Computed values

* gas-phase dissociative ionization e⁻ + FeCpMe(CO)2 → FeMe(CO)2⁺ + Cp + 2 e⁻: B2GP-PLYP-D3(BJ)//ωB97X-D3(BJ) (remark: not checked against measurements; a ground state's spin is unsure) thermochemical threshold energy at 0 K 11.79 eV